First-principles data

isolated Ti adatom on Ag(111) under 3% biaxial tensile strain; r2SCAN+rVV10; nearest-neighbor Ag distance at the saddle point of the minimum-barrier hop: 2.67 Å; transition-state height above the clean surface's topmost atom, for the lowest-barrier hop: 2.02 Å; atoms-in-molecules (AIM) charge at the saddle point of the minimum-barrier hop: 0.83 e; magnitude of the adatom's Hirshfeld spin moment at the transition state of the lowest-barrier hop: 2.36 μB